[r2SCAN+rVV10] Hf(MeCp)2Me(OMe) adsorbed on Mo(110), with half a layer of O in threefold hollows (2×1), associative (non-dissociative) adsorption at 0.55 nm⁻² (remark: at best metastable, as a reacted form is lower in r2SCAN+rVV10): minimum C-Mo distance between adsorbate C and surface Mo = 2.33 Å, largest Hf-C bond length change upon adsorption = 0.202 Å, largest Hf-O bond length change upon adsorption = -0.022 Å, largest C-O bond length change upon adsorption = 0.011 Å